Q: What does r²SCAN give for Ba2MgZn3Sn4 (space group P-4m2, tetragonal)?
A: The Sn 5p PDOS per atom integrated over occupied states is 3.8 and the occupied Sn 5p band center relative to the Fermi level is -2.39 eV.